PBE0-D3(BJ)//ωB97X-D3(BJ) gives Al(CH3)2F + HF → Al(CH3)F2 + CH4 (gas-phase protonolysis) (remark: the same calculation in ωB97M-V missed its lab check on activation energies) an enthalpy barrier at 298 K with respect to the free reactants on the singlet potential energy surface of -29.9 kJ/mol.
r2SCAN-D4//ωB97X-D3(BJ) gives Mo(CH3O)Cl4 + CH3OH → Mo(CH3O)2Cl3 + HCl (gas-phase protonolysis) (remark: the same calculation in ωB97M-V missed its lab check on activation energies; the saddle lies below the separated products) an enthalpy of the doublet transition state relative to the separated reactants at 298 K of -29.2 kJ/mol.
PW6B95-D3(BJ)//ωB97X-D3(BJ) predicts that the gas-phase protolysis Rh(EtCp)(chd) + HCl → Rh(chd)Cl + EtCpH (EtCpH: 1-ethylcyclopentadiene, chd: 1,3-cyclohexadiene) (remark: the same calculation in ωB97M-V missed its lab check on activation energies; the saddle lies below the separated products) has an enthalpy barrier at 298 K with respect to the free reactants on the singlet potential energy surface of 79.3 kJ/mol.
PW6B95-D3(BJ)//ωB97X-D3(BJ) predicts that the ligand-exchange pathway from NbF5 + GeH4 to NbHF4 + GeH3F in the gas phase (remark: not checked against measurements; the saddle lies below the separated products) has an enthalpy barrier at 298 K with respect to the free reactants on the singlet potential energy surface of 97.3 kJ/mol.
CCSD(T)//ωB97X-D3(BJ) predicts that the ligand-exchange pathway from TaH2(CH3)Cl2 + SiH4 to TaH3Cl2 + SiH3CH3 in the gas phase (remark: not checked against measurements; its basis overbinds saddles with such heavy atoms, so the barrier is probably too low) has an enthalpy barrier at 298 K with respect to the free reactants on the singlet potential energy surface of 79.5 kJ/mol.
PBE0-D3(BJ)//ωB97X-D3(BJ) gives RhF5I + HI → RhF4I2 + HF (gas-phase protonolysis) (remark: the same calculation in ωB97M-V missed its lab check on activation energies; spin-contaminated; a ground state's spin is unsure; a far lower saddle may exist) a transition-state enthalpy relative to the free reactants at 298 K for the quartet pathway of -85.3 kJ/mol.
PBE0-D3(BJ)//ωB97X-D3(BJ) predicts that the CpNi(allyl) + SiCl4 → CpNiCl + SiCl3CH2CHCH2 exchange in the gas phase (remark: not checked against measurements) has an activation enthalpy at 298 K relative to the separated reactants on the triplet surface of 101.8 kJ/mol.
PBE0-D3(BJ)//ωB97X-D3(BJ) predicts that the gas-phase protolysis W(OH)3Cl2 + H2O → W(OH)4Cl + HCl (remark: the same calculation in ωB97M-V missed its lab check on activation energies; the saddle lies below the separated products; a structure keeps a stray imaginary mode; strong spin-orbit coupling is left out) has an enthalpy of the doublet transition state relative to the separated reactants at 298 K of 9.6 kJ/mol.
PBE0-D3(BJ)//ωB97X-D3(BJ) gives the gas-phase protolysis Ru(CH3)Cp(CO)2 + CH3OH → Ru(CH3O)(CH3)(CO)2 + CpH (remark: the same calculation in ωB97M-V missed its lab check on activation energies; the saddle lies below the separated products) an enthalpy barrier at 298 K with respect to the free reactants on the singlet potential energy surface of 118.0 kJ/mol.
PBE0-D3(BJ)//ωB97X-D3(BJ) predicts that the gas-phase ligand exchange Al(CH3)2Cl + Si(CH3)3(N(CH3)2) → Al(N(CH3)2)(CH3)2 + SiCl(CH3)3 (remark: not checked against measurements) has an enthalpy barrier at 298 K with respect to the free reactants on the singlet potential energy surface of 27.2 kJ/mol.
PW6B95-D3(BJ)//ωB97X-D3(BJ) predicts that SiHCl2NH2 + NH3 → SiHCl(NH2)2 + HCl (gas-phase protonolysis) (remark: the same calculation in ωB97M-V missed its lab check on activation energies; the saddle lies below the separated products) has an enthalpy barrier at 298 K with respect to the free reactants on the singlet potential energy surface of 20.1 kJ/mol.
PW6B95-D3(BJ)//ωB97X-D3(BJ) gives the protolysis reaction Al(CH3)2Cl(g) + (CH3)3CNH2(g) → Al((CH3)3CNH)(CH3)Cl(g) + CH4(g) (remark: the same calculation in ωB97M-V missed its lab check on activation energies) an enthalpy barrier at 298 K with respect to the free reactants on the singlet potential energy surface of 10.4 kJ/mol.